- zirconium titanium carbide Zr<sub>4</sub>TiC<sub>5</sub> (#166): PBEsol shear modulus of elasticity 170 GPa, modulus of elasticity 412 GPa
- sodium titanium vanadium oxide NaTiVO<sub>4</sub> (#62): r2SCAN shear modulus of elasticity 79 GPa, modulus of elasticity 201 GPa
- hafnium tantalum aluminum boride HfTa<sub>2</sub>AlB<sub>4</sub> (#194): r2SCAN shear modulus of elasticity 168 GPa, modulus of elasticity 404 GPa
- Fe-Ni-Ga compound FeNi<sub>8</sub>Ga<sub>3</sub> (#123): r2SCAN shear modulus of elasticity 89 GPa, modulus of elasticity 231 GPa
- Sr24B7N23 (P4mm): r2SCAN shear modulus of elasticity 18 GPa, modulus of elasticity 50 GPa
- RhV3S4 (C2/m): r2SCAN shear modulus of elasticity 55 GPa, modulus of elasticity 142 GPa
- vanadium oxide VO (#63): r²SCAN+U shear modulus of elasticity 107 GPa, modulus of elasticity 269 GPa
- Bi<sub>2</sub>Cd<sub>3</sub>OF<sub>10</sub> (#1): r²SCAN+rVV10 shear modulus of elasticity 32 GPa, modulus of elasticity 84 GPa
- Ba-Ag-In compound Ba<sub>2</sub>AgIn<sub>3</sub> (#8): r2SCAN shear modulus of elasticity 17 GPa, modulus of elasticity 45 GPa
- hafnium molybdenum silicide Hf<sub>3</sub>Mo<sub>2</sub>Si<sub>3</sub> (#193): r2SCAN shear modulus of elasticity 96 GPa, modulus of elasticity 246 GPa
- W7Mn5Zn2Si22 (P4/mmm): r2SCAN shear modulus of elasticity 171 GPa, modulus of elasticity 401 GPa
- HfAl4C4 (P-3m1): r2SCAN shear modulus of elasticity 134 GPa, modulus of elasticity 324 GPa
- Ba3TiO4(O2) (I4/mcm): r2SCAN shear modulus of elasticity 36 GPa, modulus of elasticity 92 GPa
- hafnium telluride HfTe (#129): r²SCAN+D3 shear modulus of elasticity 38 GPa, modulus of elasticity 93 GPa
- Zr-Mn-Al compound Zr<sub>2</sub>Mn<sub>3</sub>Al<sub>9</sub> (#63): r2SCAN shear modulus of elasticity 63 GPa, modulus of elasticity 158 GPa
- Ac2O2Te (P-3m1): r2SCAN shear modulus of elasticity 42 GPa, modulus of elasticity 107 GPa
- Hf-Ti-Ir compound HfTiIr<sub>2</sub> (#123): r2SCAN shear modulus of elasticity 82 GPa, modulus of elasticity 219 GPa
- Zr<sub>3</sub>W<sub>2</sub>Si<sub>3</sub>C (#193): r2SCAN shear modulus of elasticity 129 GPa, modulus of elasticity 319 GPa
- radium silver sulfide Ra<sub>6</sub>AgS<sub>5</sub> (#164): r²SCAN+rVV10 shear modulus of elasticity 18 GPa, modulus of elasticity 47 GPa
- erbium magnesium silicide Er<sub>4</sub>Mg<sub>3</sub>Si<sub>2</sub> (#10): r2SCAN shear modulus of elasticity 35 GPa, modulus of elasticity 87 GPa
- magnesium gallium telluride MgGa<sub>2</sub>Te<sub>4</sub> (#7): r2SCAN shear modulus of elasticity 16 GPa, modulus of elasticity 41 GPa
- tantalum cadmium carbide Ta<sub>2</sub>CdC (#166): PBEsol shear modulus of elasticity 78 GPa, modulus of elasticity 202 GPa
- tantalum mercury carbide Ta<sub>3</sub>Hg<sub>2</sub>C<sub>2</sub> (#166): r2SCAN shear modulus of elasticity 79 GPa, modulus of elasticity 206 GPa
- GdBiTaV<sub>5</sub>O<sub>18</sub> (#1): r2SCAN shear modulus of elasticity 15 GPa, modulus of elasticity 39 GPa